Computed values

r2SCAN run on YTiGe (space group P4/nmm), neutral Y vacancy, 24-atom cell, from the pure elements finished: E_f = 3.54 eV
MACE-MPA-0+D3(BJ) (machine-learned potential) run on TaScBa2O6 (space group No. 123), neutral barium vacancy (VBa), 30 atoms per supercell, pure elements as reference finished: E_f = 8.01 eV
PBEsol run on 4H-Ge, neutral monovacancy (VGe) (site 1 of 2), 32 atoms per supercell, pure elements as reference finished: E_f = 2.15 eV
PBEsol run on AlInScN3 (space group No. 156), neutral nitrogen vacancy (VN) (next to 3 Al and 3 In), 24 atoms per supercell, pure elements as reference finished: E_f = 2.63 eV
r2SCAN run on TiHfCN (space group I-4m2), neutral N vacancy (next to 4 Hf and 2 Ti), 32-atom cell, from the pure elements (remark: doubtful) finished: E_f = 3.97 eV
optB88-vdW run on Mo4S3Se4Te (space group Cm), neutral Te-on-Se antisite (site 4 of 4), 24-atom cell, from the pure elements finished: E_f = 0.74 eV
PBEsol run on Sn3Ge2 (space group No. 8), neutral germanium vacancy (VGe) (site 2 of 4), Ge-rich environment, 30 atoms per supercell finished: E_f = 1.30 eV
LDA run on BiSbSeTe2 (space group No. 8), neutral antimony on the selenium site (SbSe) (6-fold site), 30 atoms per supercell, pure elements as reference finished: E_f = 1.16 eV